Simulation summary

Within r²SCAN+rVV10, the band of the O-H stretch of hydrogen-bonded OH bonded to Si (the lower in wavenumber of 2 such; one mode per cell) at the reacting site after the step O-SiH2I* + H2O → O-SiH2(OH)* + HI (earlier: SiH2I2 binds at O-H and loses I as HI) on hydroxylated (101) face of α-cristobalite SiO2 with 4.9 OH nm⁻² present as single silanols (cell area 1.6 nm²) (remark: the product may have lower forms) is found to have an average length of the bonds undergoing the stretching vibration of 0.980 Å, a Cartesian spring constant between the bonded atoms along the internuclear axis of 41.0 eV/Å² and a H···O H-bond distance of 1.81 Å.
Within rev-vdW-DF2, the band of the symmetric Ge-B stretch of BH2 bonded to two Ge (one mode per cell) at the reacting site after the step B2H6(g) → BH3* + BH3(g) (at the two atoms of one dimer (bare Ge and bare Ge)) on otherwise H-covered Si(001)-2×1, with its top layer of Ge (cell area 2.4 nm²) (remark: the product may have lower forms) is found to have an average length of the bonds undergoing the stretching vibration of 2.194 Å.